Computed values

Within PBE, Sn2SbNbO6 (Pmm2) is found to have a conduction-band effective mass of 0.61 m_e. Within CHGNet 0.3.0+D3(BJ) (machine-learned potential), MnKCsF₄ (I4mm) is found to have a C44 of 7.77 GPa, a Poisson's ratio (Hill) of 0.334, a polycrystalline longitudinal sound velocity of 3.796 km/s, a v_t (polycrystal) of 1.894 km/s and a θ_D from the mean sound velocity of 239.4 K. A sheet of ZrPtS2Se2 (+1.6% biaxial strain in its plane) was studied in r2SCAN, where its orientationally averaged effective hole mass (harmonic average) equals 0.776 m_e. Hg₅S₂Se₂Te (R3m) was studied in PET-OMat-S+D3(BJ) (machine-learned potential), where its lowest q = 0 optical phonon frequency ν_opt (minus sign if imaginary) equals 14.65 cm⁻¹. cubic CsPbBr3 (Pm-3m) (+3% biaxial strain in the (111) plane) was studied in PBEsol, where its E(ε) − E(0) equals 4.282 meV/atom and its mean in-plane stress σ_∥ (positive = tensile) equals 0.594 GPa. Within PBEsol, Ni₂Pt (P2/m) (+1.5% biaxial strain in the (001) plane, other dimensions held) is found to have a mean density of states in a window of roughly ±0.2 eV centred on E_F of 1.640 states/eV per atom, a spin polarisation in the vicinity of the Fermi level of -62.45 %, a maximum atom-resolved spin moment of 0.760 Bohr magnetons, an E(ε) − E(0) of 8.981 meV/atom and a mean in-plane stress σ_∥ (positive = tensile) of 7.817 GPa. Within PET-OMAD-S (machine-learned potential), SnHfO₄ (Cmmm) is found to have a lowest q = 0 optical phonon frequency ν_opt (minus sign if imaginary) of 46.69 cm⁻¹. rammelsbergite (NiAs₂) was studied in r2SCAN, where its mean density of states in a window of roughly ±0.2 eV centred on E_F equals 0.373 states/eV per atom. ordered Sn₀.₇₅Ge₀.₂₅O₂ (P2) (-1% uniaxial strain along [010]) was studied in rSCAN, where its cell volume per atom equals 11.1 Å^3/atom. LiCrRu2 (Fm-3m) was studied in r2SCAN, where its B_0 equals 225 GPa. HgMg₅O₆ (P2/m) was studied in PBE, where its formation energy equals -2.21 eV/atom. Within PET-OMat-S (machine-learned potential), PtOS (P4/nmm) is found to have a cell volume per atom of 12.9 Å^3/atom. A two-dimensional structure of GeSb₂SeTe₃ was studied in PBEsol, where its mean 2D Young's modulus equals 86.07 N/m. Ta₃HfO₈ (Pmmm) (on the lattice of HfV3O8) was studied in r2SCAN, where its mean density of states in a window of roughly ±0.4 eV centred on E_F equals 0.380 states/eV per atom. Within PBEsol, Al₇YN₈ (P4/mmm) (at 1.5 GPa) is found to have a cell volume per atom of 9.3 Å^3/atom. Within PBE, fcc Ag (remark: doubtful) is found to have a mean density of states in a window of roughly ±0.2 eV centred on E_F of 0.275 states/eV per atom.